Simulation summary

[transition-state theory on HSE06-D3(BJ)//r²SCAN+rVV10] otherwise clean 1 ML Ge/Si(001)-(2×1), reaction PH* → P* + H* (decomposition of an adsorbed fragment; the group's H moves to a surface Ge atom that is two bonds from its site) bridging the two atoms of one dimer (Ge and Ge), 2.36 nm² surface cell (remark: r2SCAN+rVV10 missed its lab check on barriers): log10 k (k in s⁻¹) at 400 °C = 1.5, log10 k (k in s⁻¹) at 600 °C = 4.1, log10 k (k in s⁻¹) at 800 °C = 5.7, log10 k (k in s⁻¹) at 1000 °C = 6.9